First-principles data

With PBEsol, we obtain for a lone Cr ad-atom on Hf(0001) a nearest Hf neighbor distance at the minimum-energy binding site of 2.72 Å, a height above the topmost atom of the clean surface at the most stable adsorption site of 2.01 Å, a magnitude of the Hirshfeld atomic spin population N↑ − N↓ of the adatom at the minimum-energy site of 3.73 μB and an energy of the hcp hollow relative to the fcc hollow of 0.017 eV.